Simulation summary

Crystal & Symmetry & Method & Efficiency η of a metalens zone (λ = 365 nm) [%] \\
\hline
tetragonal Ga₄SnSb₂Te & I-42m, tetragonal & Meep, on r2SCAN with the gap of HSE06 & 11.8 \\